Computed values

GAM gives the (001) facet of ZnSc₂N (space group Cmcm, No. 63) (8.8 Å thick) (remark: doubtful: it includes the strain energy of another functional's geometry) a surface energy of 1.30 J/m2.

r2SCAN gives the (110) facet of AlAg₂Ti (space group P4/mmm, No. 123) (4.2 Å thick) a surface energy of 1.29 J/m2.

PET-MAD-S 1.6 (machine-learned potential) predicts that the (11-20) surface of InBP2 (space group R3m) (9.1 Å film) has a surface energy of 0.14 J/m2.

SevenNet-0 (machine-learned potential) predicts that the (0001) surface of Au3Cu3Ga (space group P63/m) (4.5 Å film) has a surface energy of 0.73 J/m2.

MACE-MPA-0 (machine-learned potential) predicts that the (11-20) surface of SrBiO3 (space group R-3) (6.1 Å film) has a surface energy of 0.52 J/m2.

SOGGA predicts that the (100) facet of AlMo (space group P4/nmm, No. 129) (9.6 Å thick) has a surface energy of 2.93 J/m2.

PET-OMAD-S (machine-learned potential) predicts that the (100) facet of Au₂BaP₄ (space group Fddd, No. 70) (8.2 Å thick) has a surface energy of 0.93 J/m2.

r2SCAN gives the (100) surface of LaAgGa2Al (space group I-4m2) (4.3 Å film) a surface energy of 1.22 J/m2.

PBEsol gives the (11-20) facet of PbMgSe₂ (space group R3m, No. 160) (10.0 Å thick) a surface energy of 0.45 J/m2.

r2SCAN predicts that the (010) facet of MnMg₁₃ (space group C2/m, No. 12) (8.7 Å thick) (remark: not the ground state) has a surface energy of 0.82 J/m2.

r2SCAN gives the (100) facet of NiMgO₃ (space group Pnma, No. 62) (5.1 Å thick) a surface energy of 1.51 J/m2.

HISS gives the (110) facet of rutile MgF₂ (13.1 Å thick) (remark: doubtful: it includes the strain energy of another functional's geometry) a surface energy of 0.68 J/m2.